compound  theory  remark  result
cyclo[CH(SiI)CHCHCHCH] adsorbed on Sc/Si-terminated ScSi(010) (axes c < a < b)  rev-vdW-DF2  some starts fell apart, so it may be short-lived  shortest I–Sc bond length between adsorbate and surface 3.01 Å; minimum Si-Si bond length between adsorbate and surface 2.70 Å; shortest Si–Sc bond length between adsorbate and surface 2.75 Å; intramolecular I–Si bond length of the adsorbed species 2.83 Å; intramolecular Si–C bond length of the adsorbed species 2.02 Å; longest carbon-carbon bond length in the adsorbate 1.48 Å
AlI4 adsorbed on the Al/Sc-terminated Al3Sc(111) surface  rev-vdW-DF2  some starts fell apart, so it may be short-lived  shortest I–Sc bond length between adsorbate and surface 3.08 Å; max. Al-I bond length (adsorbate) 2.63 Å